DFT results

Fe replacing Al in corundum (alumina) (charge +1, spin 1, about C1 symmetry, nucleus: Al with 6 O at 1.84 to 1.99 Å, 2.81 Å from the atom with the most spin) was studied in HSE, where its e²qQ/h of ²⁷Al equals -2.10 MHz, its asymmetry of the EFG tensor equals 0.80, its ∫(ρ↑ − ρ↓) dV over the atom's Voronoi cell equals 0.003 electrons, its s-orbital spin population in the atom's PAW sphere equals 0.001 electrons and its PAW-sphere p spin population of the atom equals 0.001 electrons.